At the r2SCAN on r2SCAN+rVV10 geometries level, the adsorbed product of the step SiH4 → SiH3* + H* on bare TiN(100) (coverage 0.86 per nm²) (remark: the program warned about the relaxation's electronic state; the product may have lower forms) shows a work function (WF) of the surface with the adsorbed species of 3.89 eV.
At the DD-PBE0 on HSE06 geometries level, Lu on Hf's site next to Sn on Hf's site in monoclinic HfO2 in P21/c (charge +1, spin 1, about C1 symmetry, nucleus: Sn with 6 O at 2.00 to 2.14 Å, part of the defect, 4.49 Å from the atom with the most spin) (remark: the isotropic part lacks core polarization) shows an isotropic component of the tin-119 hyperfine tensor of 52.6 MHz and an A_dip(¹¹⁹Sn) (A∥ = A_iso + 2A_dip) of 3.04 MHz.